Calculated properties

formula & space group & system & theory & result & experimental value \\
\hline
Zr4CO3 & P2/m & - & DFT-PBEsol & bulk modulus 223 GPa & - \\
Zn2AgBa & R3m & - & PET-OMAD-S (machine-learned potential) & bulk modulus 42 GPa & - \\
cubic AlAs & - & ε_biax = +0.5% in the (111) plane & DD-r2SCANH & calculated band gap 2.26 eV & unstrained AlAs (cubic, F-43m): band gap 2.16 eV (indirect) \\
SrAl & I4/mmm & on the lattice of BaAl & DFT-PBEsol & resistivity from phonons at 300 K (in the basal plane) 173.6 μΩ cm; resistivity from phonons at 300 K (along c) 82.35 μΩ cm; electron-phonon coupling constant λ 1.020; electrons' mean free path at 300 K 2.266 nm & - \\
CoMn & Pm-3m & ε_biax = +2.4% in the (110) plane & hybrid DFT (HSE06) & density of states within about 0.2 eV of the Fermi level 0.451 states/eV per atom; spin polarisation near the Fermi level -46.11 %; largest spin moment on one atom 3.994 μB & - \\
Ba2PCl & R-3m & - & DFT-PBEsol & elastic constant C33 38.30 GPa; elastic constant C44 19.25 GPa; Poisson's ratio (Hill average) 0.265; longitudinal speed of sound in a polycrystal 3.590 km/s; transverse speed of sound in a polycrystal 2.030 km/s; elastic Debye temperature 207.6 K & - \\
Pb4Se2TeS & Cm & - & GFN1-xTB (tight binding) & shear modulus (Hill average) 22.09 GPa; Young's modulus (Hill average) 60.71 GPa; highest zone-centre vibration of the computed cell 249.5 cm⁻¹; Poisson's ratio (Hill average) 0.374; longitudinal speed of sound in a polycrystal 3.479 km/s; transverse speed of sound in a polycrystal 1.559 km/s & - \\
GaRu2W & P4/mmm & - & optB86b-vdW & density of states within about 0.2 eV of the Fermi level 0.618 states/eV per atom; mean Fermi velocity 4.777 10⁵ m/s & - \\
InNa3I3Cl3 & P1 & - & r2SCAN+D3(BJ)-ATM & volume 30.6 Å³/atom & - \\
Li7TaO6 & R3 & -1.2% uniaxial strain along [0001] & DFT (r2SCAN) & lowest optical phonon at the zone centre (negative if imaginary) 186.4 cm⁻¹; mean electronic relative permittivity 3.237; long-wavelength refractive index (mean over directions) 1.799; birefringence (extraordinary less ordinary index) 0.030 & - \\
ZrHf2N & Cmmm & - & MACE-MPA-0 (machine-learned potential) & lowest optical phonon at the zone centre (negative if imaginary) 77.70 cm⁻¹ & - \\
ZnNaKO2 & C2/c & - & PBEsol+D3(BJ) & calculated smallest direct gap 2.022 eV & - \\